formula; space group; case; method; remark; result
Cs2PdH4 (100) surface; P42/mnm; 12.2 Å film; BEEF-vdW; -; CBM depth below vacuum 1.75 eV
Ag4Cu (110) surface; Pmmm; 4.5 Å film; HSE06; doubtful; DOS near EF (about ±0.2 eV) 0.312 states/eV per atom